{"compound": "K2MgZrSe3S", "space_group": "Pm", "method": "r2SCAN", "volume [Å³/atom]": 25.5}
{"compound": "stannite copper zinc silicon sulfide", "space_group": "I-42m", "system": "substitutional tellurium on the sulfur site (TeS), sublattice concentration 1/16", "method": "HSE06", "substitution energy [eV]": 1.27}